Relaxed structures from a DFT study of an O vacancy holding one H in amorphous In-Sb oxide (In:Sb = 5:1)

They can include metastable forms and reference structures, such as a clean host or a free molecule. Learned potentials proposed many of the starting structures, and made any amorphous part.

A periodic cell (In50O100Sb10), relaxed in r2SCAN:
160
Lattice="12.7472 0 0 0 12.7472 0 0 0 12.7472" pbc="T T T"
O 10.234 1.304 0.035
O 1.163 10.192 0.052
Sb 0.136 5.39 0.201
O 9.537 7.106 0.301
O 3.493 7.624 0.264
In 3.024 2.758 0.388
O 1.041 3.557 0.516
O 5.793 11.538 0.588
O 2.904 0.124 0.744
O 5.387 1.879 0.991
In 7.617 7.485 0.998
O 8.78 4.055 1.168
O 1.32 6.561 1.274
In 1.955 8.74 1.326
In 0.979 12.024 1.328
O 7.756 0.342 1.573
In 9.104 2.034 1.627
O 11.588 5.345 1.67
In 4.38 5.769 1.742
O 11.538 8.764 1.726
O 3.999 9.787 1.702
O 5.754 7.245 1.869
O 11.53 12.051 1.938
O 11.534 2.276 2.115
O 5.988 4.325 2.082
O 7.437 9.231 2.06
In 4.336 11.865 2.089
In 7.843 11.169 2.244
O 3.509 3.185 2.348
In 10.601 7.059 2.532
O 1.026 10.426 2.72
Sb 5.306 2.553 2.926
O 8.531 6.669 2.909
In 5.59 9.022 3.035
O 0.866 0.546 3.099
In 7.946 4.641 3.097
In 11.388 10.254 3.183
O 0.956 4.293 3.289
O 4.447 0.797 3.406
Sb 11.627 0.755 3.425
O 7.27 2.526 3.357
In 1.14 6.348 3.389
O 2.209 8.244 3.428
O 6.013 11.135 3.439
O 9.654 1.117 3.474
In 11.734 3.955 3.463
O 3.402 5.818 3.526
O 9.429 11.078 3.47
O 3.376 11.185 4.005
O 9.813 4.329 4.111
O 11.971 6.584 4.094
O 10.135 8.583 4.246
In 2.71 3.883 4.276
In 2.427 0.465 4.53
Sb 1.851 9.95 4.452
O 4.747 3.26 4.701
O 11.466 12.038 4.732
O 11.855 2.114 4.829
O 5.175 8.229 4.87
O 12.705 9.57 4.948
In 8.239 1.426 4.977
In 8.433 7.431 4.958
O 7.42 5.462 5.141
In 5.286 11.965 5.206
In 3.536 7.064 5.276
O 7.649 9.344 5.306
O 2.04 2.289 5.371
O 1.866 5.722 5.492
In 9.229 10.647 5.452
O 6.37 0.935 5.583
In 11.503 7.941 5.705
O 1.569 11.539 5.694
O 2.559 8.872 5.919
O 3.793 0.338 6.242
In 9.948 4.5 6.187
O 12.11 4.515 6.26
O 9.95 6.664 6.449
In 12.411 11.347 6.449
O 9.115 2.571 6.483
O 8.679 12.418 6.468
In 4.915 2.151 6.592
In 0.294 2.479 6.561
In 6.098 8.95 6.623
O 4.787 5.952 6.734
O 10.639 9.843 6.801
Sb 6.735 5.469 6.971
O 5.802 10.986 7.019
Sb 0.826 5.543 7.149
O 7.405 7.316 7.065
O 0.136 7.358 7.129
O 6.322 3.611 7.227
O 0.822 0.686 7.603
In 10.023 0.992 7.57
O 1.634 3.847 7.587
In 2.569 12.404 7.819
O 8.48 4.934 7.883
O 2.494 6.734 7.851
In 1.678 8.736 7.862
O 4.734 8.387 8.112
O 11.274 12.127 8.058
O 11.47 2.379 8.176
O 0.113 10.172 8.232
In 7.257 12.175 8.191
O 6.034 1.22 8.378
O 3.675 2.506 8.442
O 2.781 10.426 8.35
In 9.292 6.953 8.542
Sb 4.271 6.516 8.64
In 7.632 3.068 8.834
Sb 10.951 10.209 8.827
O 12.744 5.313 8.928
O 6.119 5.834 8.914
O 8.484 1.089 8.958
O 10.906 8.266 9.033
In 4.603 10.34 9.223
O 9.148 10.738 9.178
O 3.927 12.677 9.406
In 12.604 0.701 9.521
O 6.511 10.822 9.642
In 2.044 3.548 9.652
O 3.473 5.1 9.741
Sb 4.788 1.71 9.801
In 11.302 3.876 9.751
O 8.221 8.096 9.915
In 12.336 7.024 10.014
O 1.339 8.227 9.954
O 10.338 5.823 10.099
O 1.4 12.154 10.194
O 0.269 2.614 10.399
O 6.021 3.137 10.37
O 9.245 3.367 10.362
O 10.85 0.248 10.489
O 4.559 7.368 10.457
In 6.659 7.054 10.649
In 1.139 10.146 10.688
O 11.684 10.193 10.777
In 8.056 10.165 10.915
In 9.114 1.32 10.973
O 3.151 2.181 11.084
O 3.648 10.388 11.169
O 1.259 5.396 11.337
O 5.207 0.591 11.391
In 3.1 12.48 11.422
In 3.123 6.222 11.546
O 7.917 12.338 11.554
O 11.455 4.221 12.022
In 9.465 5.126 12.078
O 7.278 5.641 12.09
O 12.14 7.099 12.085
O 6.696 8.731 12.053
In 10.966 12.008 12.344
O 7.583 2.127 12.361
O 0.112 0.301 12.493
In 6.288 3.799 12.526
In 10.873 8.72 12.495
O 9.582 10.361 12.521
In 4.77 9.311 12.556
Sb 6.614 0.45 12.726
In 12.194 2.256 12.746
O 4.191 4.645 12.687

A periodic cell (HIn50O99Sb10, charge +1), relaxed in r2SCAN:
160
Lattice="12.7472 0 0 0 12.7472 0 0 0 12.7472" pbc="T T T"
In 12.14 2.202 0.009
O 10.195 1.198 0.072
Sb 0.191 5.321 0.19
O 3.597 7.639 0.152
O 1.121 10.229 0.215
O 9.52 7.079 0.327
In 3.019 2.639 0.409
O 1.029 3.468 0.517
O 5.689 11.531 0.577
O 2.846 0.304 0.656
O 5.343 1.841 1.002
In 7.592 7.486 1.037
In 2.036 8.614 1.115
O 8.8 4.051 1.175
O 1.458 6.451 1.214
In 0.957 12.118 1.424
O 7.666 0.306 1.604
In 9.053 2.01 1.627
O 11.653 5.381 1.671
O 11.51 8.775 1.742
O 4.007 9.734 1.681
In 4.364 5.649 1.791
O 5.744 7.138 1.925
In 4.178 11.853 2.031
O 11.421 2.283 2.104
O 6.006 4.287 2.076
O 7.312 9.242 2.098
O 11.606 11.985 2.121
O 3.527 3.266 2.345
In 7.637 11.182 2.39
In 10.61 7.036 2.554
Sb 5.296 2.53 2.931
O 8.534 6.703 2.926
O 2.224 11.358 3
O 0.75 0.783 3.102
In 7.949 4.658 3.086
In 5.473 8.909 3.054
O 1.885 8.443 3.173
In 11.124 10.23 3.183
O 7.269 2.528 3.343
O 0.954 4.34 3.264
O 4.316 0.771 3.361
In 11.736 3.958 3.416
In 1.149 6.402 3.36
Sb 11.554 0.804 3.495
O 9.595 1.123 3.487
O 3.343 5.938 3.547
O 5.744 11.092 3.498
O 9.27 11.149 3.565
O 9.831 4.402 4.089
O 12.008 6.653 4.114
In 2.675 3.91 4.281
O 10.139 8.606 4.25
In 2.367 0.533 4.436
Sb 1.97 9.94 4.462
H 3.689 10.188 4.576
O 4.721 3.276 4.685
O 12.727 9.798 4.677
O 11.796 2.222 4.838
O 5.128 8.17 4.933
O 11.309 12.213 4.925
In 8.247 1.505 5.012
In 8.442 7.463 4.98
O 7.444 5.465 5.144
O 7.641 9.386 5.324
In 5.406 11.993 5.322
O 2.034 2.31 5.39
In 3.532 6.967 5.43
O 6.339 1.035 5.463
O 1.847 5.652 5.528
In 9.201 10.727 5.569
O 1.708 11.553 5.643
In 11.57 8.026 5.692
O 2.217 8.586 5.85
O 3.809 0.329 6.137
In 9.963 4.553 6.165
O 12.092 4.533 6.317
O 9.975 6.73 6.432
In 12.504 11.454 6.416
O 9.144 2.612 6.511
O 8.593 12.472 6.543
In 4.903 2.186 6.572
In 0.274 2.498 6.557
In 6.104 8.943 6.639
O 4.795 5.861 6.771
O 10.665 9.838 6.771
Sb 6.77 5.459 6.976
O 7.409 7.317 7.057
O 5.854 10.982 7.1
O 6.377 3.593 7.212
Sb 0.811 5.535 7.19
O 0.076 7.339 7.207
O 0.804 0.622 7.509
In 10.014 1.004 7.592
O 1.604 3.824 7.635
In 2.609 12.423 7.746
O 8.522 4.958 7.883
O 2.499 6.712 7.885
In 1.669 8.726 7.905
O 11.269 12.131 8.046
O 4.704 8.354 8.076
O 0.131 10.191 8.123
O 11.496 2.358 8.191
O 2.855 10.418 8.158
O 6.041 1.179 8.337
In 7.296 12.153 8.339
O 3.692 2.491 8.381
In 9.325 6.975 8.531
Sb 4.297 6.482 8.654
In 7.667 3.098 8.841
Sb 10.983 10.244 8.783
O 6.16 5.819 8.913
O 8.487 1.124 9.004
O 0.032 5.305 8.993
O 10.902 8.32 9.087
In 4.577 10.342 9.206
O 9.152 10.752 9.156
O 3.928 12.669 9.362
In 12.61 0.711 9.467
In 2.018 3.573 9.699
O 3.531 5.049 9.74
O 6.473 10.779 9.733
Sb 4.805 1.715 9.752
In 11.314 3.871 9.767
O 8.221 8.091 9.9
In 12.33 7.042 10.014
O 1.313 8.292 9.992
O 10.361 5.843 10.105
O 1.388 12.15 10.165
O 6.052 3.117 10.349
O 0.264 2.583 10.42
O 9.253 3.395 10.407
O 4.59 7.347 10.435
O 10.849 0.342 10.456
In 6.681 7.033 10.658
O 11.722 10.296 10.726
In 1.145 10.182 10.805
In 8.085 10.105 10.903
In 9.095 1.341 11.013
O 3.173 2.184 11.028
O 3.569 10.411 11.166
O 1.328 5.32 11.335
O 5.212 0.59 11.354
In 3.078 12.553 11.362
In 3.202 6.143 11.554
O 7.907 12.316 11.567
O 11.464 4.205 12.037
In 9.461 5.107 12.084
O 7.279 5.623 12.095
O 12.22 7.092 12.102
O 6.727 8.706 12.075
In 10.961 11.944 12.201
O 7.563 2.109 12.409
O 0.05 0.228 12.529
In 6.277 3.789 12.514
In 10.869 8.643 12.515
In 4.831 9.398 12.521
O 9.621 10.294 12.455
Sb 6.582 0.421 12.722
O 4.206 4.583 12.693

A periodic cell (HIn50O99Sb10, charge +1), relaxed in HSE06:
160
Lattice="12.7472 0 0 0 12.7472 0 0 0 12.7472" pbc="T T T"
In 12.111 2.183 0.024
O 10.177 1.165 0.061
O 3.529 7.713 0.063
Sb 0.184 5.322 0.196
O 1.1 10.227 0.21
O 9.425 7.008 0.287
In 2.986 2.64 0.418
O 1.003 3.456 0.521
O 2.819 0.323 0.645
O 5.649 11.556 0.576
O 5.364 1.837 1.02
In 7.569 7.501 1.069
In 2.028 8.627 1.109
O 8.834 3.994 1.206
O 1.421 6.471 1.219
In 0.922 12.114 1.431
O 7.67 0.264 1.6
In 9.057 1.955 1.63
O 11.656 5.383 1.681
O 4.01 9.74 1.668
In 4.4 5.588 1.845
O 11.39 8.724 1.779
O 5.69 7.157 1.87
In 4.153 11.857 2.027
O 11.423 2.238 2.107
O 6.032 4.268 2.101
O 7.264 9.264 2.093
O 11.621 11.957 2.222
O 3.549 3.276 2.341
In 7.613 11.183 2.47
In 10.607 6.976 2.663
Sb 5.304 2.517 2.934
O 8.513 6.696 2.936
In 5.431 8.91 3.043
O 2.209 11.349 2.971
O 0.747 0.774 3.115
In 7.988 4.628 3.09
O 1.855 8.46 3.155
In 11.092 10.193 3.207
O 4.305 0.776 3.346
O 0.962 4.357 3.278
O 7.262 2.51 3.364
In 11.759 3.914 3.377
In 1.159 6.409 3.355
Sb 11.558 0.787 3.523
O 9.602 1.121 3.501
O 5.718 11.098 3.519
O 3.345 5.94 3.559
O 9.258 11.123 3.618
O 9.895 4.487 4.076
O 12.059 6.697 4.153
In 2.677 3.913 4.29
O 10.134 8.563 4.282
In 2.37 0.548 4.429
Sb 1.949 9.948 4.441
H 3.662 10.172 4.529
O 4.711 3.245 4.681
O 12.715 9.83 4.671
O 11.821 2.242 4.816
O 5.106 8.181 4.922
In 8.256 1.494 5.027
In 8.441 7.451 5.012
O 11.287 12.278 4.996
O 7.467 5.442 5.159
O 7.647 9.372 5.341
In 5.397 11.997 5.337
O 2.015 2.315 5.372
In 3.523 6.976 5.447
O 6.353 1.019 5.465
O 1.867 5.649 5.548
In 9.173 10.733 5.621
O 1.725 11.567 5.606
In 11.57 8.037 5.728
O 2.212 8.605 5.832
O 3.815 0.346 6.136
In 9.988 4.557 6.159
O 12.104 4.546 6.356
In 12.534 11.505 6.402
O 9.199 2.608 6.471
O 9.98 6.723 6.461
In 4.938 2.181 6.579
In 0.275 2.515 6.554
In 6.095 8.934 6.627
O 8.591 12.483 6.577
O 4.813 5.882 6.774
O 10.616 9.812 6.78
Sb 6.779 5.455 6.978
O 7.394 7.306 7.038
O 5.862 10.972 7.082
O 6.392 3.593 7.223
Sb 0.828 5.542 7.2
O 0.094 7.336 7.208
O 0.831 0.629 7.508
In 10.017 1.021 7.628
O 1.609 3.832 7.629
In 2.632 12.429 7.739
O 8.52 4.954 7.881
O 2.526 6.741 7.88
In 1.671 8.747 7.89
O 0.115 10.178 8.01
O 11.276 12.143 8.03
O 4.731 8.36 8.095
O 11.509 2.375 8.183
O 2.865 10.433 8.162
O 6.026 1.159 8.337
In 7.294 12.168 8.337
O 3.724 2.505 8.387
In 9.357 6.965 8.544
Sb 4.313 6.491 8.654
Sb 10.997 10.262 8.74
In 7.67 3.146 8.875
O 6.162 5.811 8.902
O 8.467 1.173 9.006
O 0.081 5.332 9.007
O 10.902 8.351 9.121
O 9.171 10.767 9.139
In 4.585 10.343 9.205
O 3.921 12.689 9.367
In 12.642 0.727 9.454
In 2.062 3.561 9.67
O 3.515 5.075 9.733
O 6.484 10.781 9.706
Sb 4.812 1.708 9.752
In 11.358 3.877 9.77
O 8.206 8.055 9.88
In 12.334 7.061 10.009
O 1.273 8.35 9.967
O 10.394 5.826 10.078
O 1.406 12.18 10.196
O 6.052 3.103 10.343
O 10.858 0.472 10.419
O 0.31 2.602 10.38
O 9.264 3.412 10.43
O 4.619 7.312 10.434
O 11.773 10.46 10.585
In 6.694 6.993 10.673
In 8.093 10.063 10.841
In 1.145 10.214 10.814
In 9.07 1.362 11.018
O 3.209 2.203 11.037
O 3.601 10.433 11.159
O 5.229 0.601 11.353
O 1.338 5.336 11.379
In 3.107 12.557 11.37
In 3.217 6.134 11.565
O 7.911 12.308 11.57
O 11.468 4.193 12.05
In 9.438 5.043 12.084
O 7.266 5.534 12.051
O 12.182 7.075 12.093
O 6.723 8.69 12.065
In 10.953 11.932 12.05
O 9.685 10.236 12.32
O 7.545 2.09 12.413
In 6.242 3.749 12.501
In 4.831 9.393 12.512
O 12.738 0.208 12.555
In 10.786 8.531 12.576
Sb 6.589 0.398 12.723
O 4.206 4.591 12.722

A periodic cell (In50O100Sb10), relaxed in HSE06:
160
Lattice="12.7472 0 0 0 12.7472 0 0 0 12.7472" pbc="T T T"
O 10.229 1.274 0.018
In 12.172 2.248 0.01
O 1.144 10.148 0.058
Sb 0.106 5.421 0.212
O 9.477 7.058 0.256
O 3.49 7.617 0.267
In 2.986 2.896 0.35
O 0.999 3.581 0.52
O 5.787 11.562 0.611
O 2.877 12.74 0.747
O 5.437 1.882 1.001
In 7.631 7.515 1.021
O 8.782 4.005 1.18
O 1.253 6.608 1.294
In 1.98 8.737 1.337
In 0.938 11.99 1.327
O 7.777 0.325 1.559
In 9.124 1.994 1.622
O 11.573 5.357 1.681
O 4.029 9.763 1.706
In 4.424 5.772 1.766
O 11.412 8.759 1.766
O 5.771 7.258 1.858
O 7.416 9.269 2.041
O 11.517 12.038 1.99
O 11.531 2.25 2.109
O 5.992 4.313 2.091
In 4.314 11.847 2.089
O 3.515 3.161 2.319
In 7.812 11.195 2.322
In 10.601 7.033 2.614
O 1.03 10.394 2.708
Sb 5.308 2.538 2.915
O 8.528 6.659 2.918
In 5.593 9.02 3.042
O 0.857 0.519 3.096
In 7.969 4.618 3.096
In 11.338 10.256 3.208
O 0.95 4.313 3.294
Sb 11.629 0.738 3.429
O 4.456 0.789 3.39
O 7.253 2.524 3.383
In 11.742 3.919 3.439
In 1.142 6.357 3.397
O 2.213 8.245 3.438
O 9.66 1.125 3.485
O 3.404 5.811 3.518
O 5.991 11.126 3.463
O 9.39 11.062 3.542
O 3.353 11.187 3.998
O 9.849 4.371 4.112
O 12.002 6.613 4.125
In 2.707 3.872 4.247
O 10.122 8.548 4.284
Sb 1.836 9.953 4.443
In 2.416 0.463 4.517
O 4.726 3.229 4.682
O 11.45 12.056 4.749
O 11.883 2.118 4.801
O 5.155 8.233 4.865
O 12.688 9.581 4.93
In 8.251 1.434 4.992
In 8.436 7.411 4.988
O 7.43 5.45 5.153
In 5.272 11.983 5.203
O 2.015 2.287 5.328
In 3.524 7.069 5.273
O 7.648 9.318 5.32
O 1.876 5.73 5.495
In 9.19 10.644 5.516
O 6.387 0.925 5.595
In 11.507 7.947 5.727
O 1.555 11.544 5.676
O 2.533 8.878 5.908
O 3.79 0.357 6.23
In 9.967 4.499 6.19
O 12.12 4.524 6.29
In 12.404 11.333 6.422
O 9.175 2.56 6.458
O 9.957 6.656 6.479
O 8.678 12.425 6.51
In 4.94 2.149 6.591
In 0.299 2.486 6.552
In 6.085 8.942 6.613
O 4.798 5.966 6.737
O 10.627 9.838 6.806
Sb 6.737 5.468 6.973
O 5.811 10.982 6.979
Sb 0.839 5.552 7.148
O 7.39 7.305 7.055
O 0.145 7.355 7.132
O 6.329 3.613 7.233
O 0.88 0.735 7.639
In 10.025 1 7.626
O 1.647 3.859 7.555
O 2.511 6.756 7.847
In 2.593 12.405 7.809
O 8.469 4.931 7.883
In 1.684 8.753 7.861
O 11.3 12.135 8.032
O 4.754 8.384 8.126
O 11.483 2.397 8.171
O 0.113 10.166 8.168
In 7.225 12.206 8.164
O 2.812 10.437 8.332
O 6.001 1.208 8.382
O 3.7 2.517 8.454
Sb 4.277 6.519 8.635
In 9.317 6.952 8.552
Sb 10.975 10.229 8.809
In 7.621 3.115 8.871
O 0.054 5.325 8.939
O 6.109 5.825 8.907
O 8.451 1.14 8.959
O 10.909 8.296 9.074
In 4.61 10.317 9.235
O 9.182 10.749 9.168
O 3.906 12.699 9.428
In 12.654 0.717 9.52
In 2.079 3.531 9.595
O 6.521 10.823 9.594
In 11.34 3.88 9.747
O 3.444 5.126 9.733
Sb 4.785 1.705 9.816
O 8.199 8.07 9.89
O 1.314 8.265 9.941
In 12.343 7.03 10.007
O 10.371 5.809 10.064
O 1.414 12.15 10.244
O 10.858 0.362 10.43
O 0.314 2.637 10.374
O 6.015 3.122 10.375
O 9.257 3.389 10.383
O 4.572 7.345 10.451
In 6.665 7.02 10.656
In 1.12 10.155 10.714
O 11.712 10.324 10.701
In 8.059 10.147 10.855
In 9.094 1.338 10.97
O 3.176 2.222 11.102
O 3.701 10.368 11.175
O 5.212 0.597 11.402
O 1.254 5.453 11.394
In 3.135 12.444 11.444
In 3.128 6.231 11.543
O 7.915 12.328 11.548
O 11.454 4.227 12.032
O 7.274 5.571 12.046
O 6.7 8.71 12.039
In 9.446 5.082 12.055
O 12.096 7.109 12.073
In 10.968 11.989 12.2
O 7.577 2.104 12.343
O 9.622 10.33 12.409
O 0.062 0.286 12.511
In 6.294 3.766 12.542
In 10.809 8.659 12.544
In 4.787 9.28 12.568
Sb 6.625 0.435 12.727
O 4.201 4.683 12.703

A periodic cell (HIn50O99Sb10, charge +1), relaxed in r2SCAN:
160
Lattice="12.7472 0 0 0 12.7472 0 0 0 12.7472" pbc="T T T"
In 3.176 3.384 0.102
Sb 0.024 5.387 0.146
O 3.731 5.372 0.072
O 2.935 8.271 0.129
In 4.654 9.516 0.096
O 1.039 3.682 0.431
O 9.541 7.42 0.476
O 6.142 11.388 0.58
O 3.088 12.496 0.822
O 8.661 3.945 1.106
In 7.515 7.554 1.088
O 8.182 0.218 1.185
O 1.112 6.58 1.213
In 1.272 8.804 1.254
O 5.646 1.305 1.411
In 9.363 1.976 1.44
O 11.337 5.367 1.535
In 1.191 12.347 1.548
In 8.386 10.976 1.62
O 11.793 8.735 1.797
In 4.448 5.88 1.883
O 5.604 7.503 1.899
O 11.725 12.218 1.899
O 11.57 2.334 2.032
O 5.933 4.25 1.981
O 4.25 10.024 2.042
In 4.736 12.063 2.119
O 3.528 3.082 2.161
O 7.572 9.262 2.245
In 10.524 7.143 2.524
O 1.124 10.548 2.654
Sb 5.225 2.467 2.945
O 8.418 6.557 2.882
In 7.883 4.545 3.131
In 11.632 10.373 3.147
O 0.895 4.29 3.155
O 1.995 8.191 3.223
O 9.668 11.011 3.198
O 0.942 0.771 3.266
In 5.777 9.22 3.31
Sb 11.651 0.871 3.43
O 9.682 1.174 3.384
O 7.152 2.519 3.429
In 11.65 4.064 3.398
In 1.1 6.333 3.384
O 4.272 0.766 3.642
O 3.361 5.795 3.578
O 6.004 11.327 3.759
O 11.876 6.455 4.045
In 2.621 3.833 4.128
O 9.721 4.224 4.101
H 3.495 10.368 4.062
O 10.04 8.497 4.184
Sb 1.929 9.778 4.372
O 4.65 3.303 4.641
O 11.62 12.106 4.681
In 2.431 0.54 4.763
O 11.838 2.215 4.816
In 8.183 1.435 4.885
In 8.345 7.332 4.941
O 12.734 9.542 4.867
O 5.146 8.178 4.992
In 9.164 10.531 5.125
O 7.284 5.435 5.179
O 7.543 9.253 5.215
In 3.564 6.913 5.383
O 2.163 2.407 5.55
O 1.817 5.586 5.487
O 1.748 11.43 5.505
In 5.561 12.182 5.547
In 11.417 7.914 5.673
O 2.437 8.636 5.87
O 8.805 12.429 5.876
O 6.39 1.233 5.986
O 12.063 4.449 6.244
In 9.926 4.489 6.154
O 3.821 0.326 6.44
O 9.854 6.609 6.359
In 12.563 11.321 6.38
O 9.068 2.55 6.49
In 0.277 2.438 6.569
O 10.551 9.805 6.606
In 4.656 2.362 6.651
In 6.097 8.988 6.714
O 4.715 5.766 6.826
Sb 6.686 5.427 7.048
O 0.108 7.3 7.017
Sb 0.749 5.485 7.129
In 10.046 0.735 7.192
O 7.335 7.292 7.17
O 6.024 11.025 7.21
O 6.266 3.582 7.297
O 0.855 0.476 7.393
O 1.518 3.802 7.726
O 8.45 4.895 7.848
In 1.642 8.635 7.815
O 2.408 6.618 7.865
O 11.456 2.117 8.034
O 4.592 8.245 7.994
O 11.25 11.966 7.952
O 0.065 10.029 8.095
In 2.627 12.321 8.052
In 7.876 2.713 8.359
O 2.778 10.297 8.434
O 3.824 2.775 8.628
In 9.13 6.874 8.553
Sb 10.826 10.062 8.619
O 8.609 0.666 8.673
Sb 4.188 6.426 8.69
O 10.81 8.09 8.674
O 12.503 5.32 8.848
In 7.015 12.087 8.829
O 6.038 5.812 9.041
O 9.012 10.509 9.095
O 6.305 1.471 9.209
In 12.503 0.641 9.316
O 3.884 0.176 9.562
In 4.391 9.755 9.582
In 11.164 3.841 9.702
In 1.885 3.705 9.784
O 9.279 2.992 9.939
In 12.158 7.05 9.945
O 6.27 10.443 9.86
O 3.341 5.247 9.951
O 1.309 8.139 10
O 1.319 12.123 10.034
O 10.16 5.773 10.149
O 8.184 7.95 10.094
Sb 4.682 1.92 10.156
O 0.095 2.572 10.332
O 4.437 7.582 10.422
O 11.541 9.812 10.49
O 10.981 12.605 10.483
In 0.986 10.132 10.577
In 9.25 1.049 10.747
In 6.508 7.036 10.795
In 8.04 9.952 10.92
O 2.834 2.185 11.137
O 1.078 5.454 11.225
O 7.789 12.239 11.16
O 3.414 10.466 11.32
O 5.134 3.352 11.486
In 2.718 6.738 11.518
In 2.89 12.57 11.485
O 5.066 0.614 11.643
O 11.361 4.219 11.968
O 11.921 7.051 12.022
O 7.629 2.005 12.084
In 9.638 5.51 12.246
O 7.396 5.778 12.244
O 6.552 8.712 12.178
In 11.382 12.014 12.424
O 0.514 0.41 12.5
O 10.451 1.316 12.537
In 11.055 8.902 12.52
Sb 6.72 0.362 12.61
In 12.352 2.294 12.554
O 0.259 10.222 12.617
O 9.64 10.485 12.609
In 6.764 3.808 12.713

A periodic cell (HIn50O99Sb10, charge +1), relaxed in HSE06:
160
Lattice="12.7472 0 0 0 12.7472 0 0 0 12.7472" pbc="T T T"
O 3.741 5.212 0.139
Sb 12.713 5.426 0.148
O 3.072 8.157 0.124
In 4.727 9.458 0.064
O 9.921 10.567 0.077
In 2.887 3.356 0.317
O 9.583 7.527 0.429
O 0.839 3.677 0.516
O 5.861 11.401 0.463
O 2.991 12.544 0.777
In 7.577 7.559 1.038
O 1.083 6.605 1.193
O 8.036 0.109 1.338
O 8.499 3.759 1.301
In 1.465 8.796 1.283
O 5.6 1.272 1.47
In 1.099 12.331 1.506
In 9.242 1.861 1.565
O 11.36 5.39 1.572
In 8.584 10.938 1.692
O 5.639 7.474 1.77
O 11.842 8.714 1.848
In 4.506 5.84 1.9
O 5.882 4.17 2.045
O 4.155 9.966 1.979
O 11.675 12.211 1.984
O 11.466 2.304 2.083
O 7.494 9.324 2.085
In 4.618 12.026 2.074
O 3.452 2.982 2.27
In 10.545 7.142 2.525
O 1.163 10.553 2.671
O 8.428 6.541 2.831
Sb 5.196 2.425 2.99
O 0.902 0.76 3.232
O 0.885 4.294 3.182
In 7.869 4.503 3.186
In 5.74 9.213 3.201
In 11.675 10.356 3.173
In 1.076 6.326 3.348
O 2.017 8.171 3.266
O 9.713 10.943 3.343
In 11.636 4.037 3.376
Sb 11.629 0.856 3.48
O 9.645 1.102 3.49
O 7.066 2.453 3.621
O 3.367 5.763 3.559
O 4.23 0.683 3.686
O 5.915 11.287 3.662
O 9.733 4.259 4.138
O 11.896 6.454 4.066
H 3.502 10.351 4.087
In 2.594 3.838 4.19
O 10.057 8.437 4.198
Sb 1.931 9.784 4.387
O 4.586 3.184 4.707
O 11.66 12.122 4.744
In 2.348 0.562 4.751
O 11.825 2.234 4.825
In 8.368 7.319 4.892
O 5.121 8.155 4.869
O 0.011 9.534 4.879
In 8.162 1.351 5.013
O 7.263 5.465 5.122
O 7.566 9.234 5.162
In 3.541 6.915 5.336
In 9.193 10.495 5.253
In 5.351 12.192 5.368
O 2.018 2.394 5.512
O 1.809 5.592 5.489
O 1.753 11.438 5.501
In 11.458 7.89 5.669
O 2.449 8.641 5.877
O 8.837 12.38 6.017
O 6.408 0.995 6.218
In 9.932 4.475 6.171
O 12.043 4.453 6.367
O 9.867 6.619 6.362
In 12.593 11.343 6.415
O 3.753 0.38 6.451
O 9.085 2.514 6.546
In 0.234 2.435 6.606
In 6.051 8.959 6.574
O 10.604 9.764 6.65
In 4.709 2.317 6.742
O 4.723 5.8 6.778
Sb 6.682 5.441 6.989
O 5.855 10.981 6.968
O 0.098 7.264 7.082
O 7.315 7.298 7.088
O 6.321 3.584 7.173
Sb 0.79 5.467 7.152
In 10.04 0.712 7.349
O 0.858 0.482 7.477
O 1.549 3.78 7.717
O 8.435 4.92 7.787
O 2.437 6.627 7.834
In 1.67 8.648 7.814
O 4.616 8.249 7.958
O 11.296 11.956 8.002
O 11.468 2.116 8.097
O 0.111 10.03 8.073
In 2.64 12.357 8.102
In 6.791 12.293 8.34
In 7.87 2.776 8.381
In 9.156 6.941 8.427
O 2.798 10.331 8.455
O 3.857 2.878 8.624
Sb 4.206 6.436 8.648
O 8.512 0.647 8.713
Sb 10.911 10.072 8.662
O 10.847 8.127 8.776
O 12.69 5.267 8.949
O 6.04 5.806 8.957
O 6.231 1.533 9.066
O 9.108 10.482 9.078
In 12.561 0.657 9.408
In 4.449 9.735 9.516
O 3.876 0.343 9.572
O 6.238 10.68 9.591
In 11.178 3.804 9.671
In 1.863 3.768 9.802
O 9.273 2.979 9.93
O 3.335 5.294 9.919
O 10.211 5.759 9.911
In 12.257 7.054 9.871
O 8.158 7.924 9.986
O 1.338 8.162 9.964
O 1.394 12.149 10.139
Sb 4.737 2.097 10.163
O 0.1 2.603 10.394
O 4.505 7.553 10.376
O 10.941 0.026 10.483
O 11.648 9.954 10.524
In 1.087 10.14 10.609
In 6.546 6.957 10.742
In 7.875 10.002 10.671
In 9.126 1.036 10.758
O 5.566 3.559 11.112
O 2.963 2.442 11.201
O 1.139 5.445 11.335
O 3.517 10.415 11.277
O 7.852 12.115 11.363
In 3.124 12.508 11.459
In 2.839 6.631 11.556
O 5.095 0.792 11.653
O 11.28 4.324 11.941
In 9.716 5.838 11.927
O 11.827 7.021 11.931
O 6.586 8.73 12.031
O 7.621 1.898 12.154
O 7.522 5.779 12.21
In 11.243 12.126 12.424
O 0.306 0.453 12.553
O 10.294 1.334 12.603
In 12.151 2.335 12.592
In 11.247 8.976 12.561
O 0.481 10.067 12.647
Sb 6.688 0.288 12.658
In 6.842 3.774 12.71
